{"formula": "clean (111) surface of nickel", "case": "Cl atom (in ClMoO2; bonded to Mo) of reacted MoO2Cl2 (split into ClMoO2 (on Ni) and Cl (on Ni)), θ = 1.20 nm⁻²", "xc": "PBEsol ΔSCF on r2SCAN+rVV10 geometries", "remark": "its lab check passed, but had no case like this; other products may be lower", "Cl 2p3/2 binding energy (referenced to the Fermi level, calibrated to one measured line) [eV]": 198.46}
{"formula": "clean (111) surface of copper", "case": "Cl atom (bonded to W, and to Cu of the surface; one of 2 alike) of intact adsorbed WCl5, θ = 1.14 nm⁻²", "xc": "RPBE ΔSCF on r2SCAN+rVV10 geometries", "remark": "its lab check passed, but had no case like this; may be in another magnetic state", "Cl 2p3/2 binding energy (referenced to the Fermi level, calibrated to one measured line) [eV]": 198.18}
{"formula": "clean (111) surface of rhodium", "case": "Cl atom (bonded to 3 Rh of the surface; one of 2 alike) of reacted MoOCl4 (split into Cl2MoO (on Rh) and 2 × Cl (on Rh)), θ = 1.01 nm⁻²", "xc": "RPBE ΔSCF on r2SCAN+rVV10 geometries", "remark": "its lab check passed, but had no case like this; other products may be lower", "Cl 2p3/2 binding energy (referenced to the Fermi level, calibrated to one measured line) [eV]": 198.65}